[DFT-r2SCAN] alpha-zinc orthovanadate, silver atom occupying a zinc lattice site (site 2 of 2), substitution level 1/6: net spin magnetisation per cell = 1 μB, maximum local spin moment = 0.474 μB
[HSEsol+SOC] NbRu5Al4 (P4/mmm), (110) slab, film thickness 4.3 Å: electronic density of states near the Fermi level (within about 0.2 eV) = 0.668 states/eV per atom
[DFT-HSE06] Be2CdSe3 (Fdd2), (010) slab, film thickness 17.4 Å: mean NN distance = 2.273 Å, separation of the film's two opposite outermost atomic planes = 15.73 Å, shortest interatomic contact = 2.132 Å
[MACE-MPA-0 (machine-learned potential)] Co6Fe3Al2In (Immm): ΔH_f = -0.2 eV atom⁻¹